Simulation summary

GGA-PBEsol predicts that a neutral Y-on-La antisite in La2YPt2 (space group P4/mbm) (30-atom cell) has a DOS within ~0.4 eV of EF of 0.948 states/eV per atom.
HSE predicts that Fe3Ga2Si4 (space group Cmcm, no. 63) has a DOS within ~0.4 eV of EF of 0.139 states/eV per atom.
r²SCAN+D3(BJ) predicts that an As(Se) center (next to 3 W) in ReSe4Te4W3 (space group Imm2, no. 44) (25% As doping) has a DOS within ~0.4 eV of EF of 0.374 states/eV per atom.
r²SCAN gives a Sn(V) center in CV2 (space group P-3m1, no. 164) (8.33% Sn doping) (remark: doubtful: the average over energy may be far from the value at the Fermi level itself, and can even change the other way) a DOS within ~0.4 eV of EF of 0.539 states/eV per atom.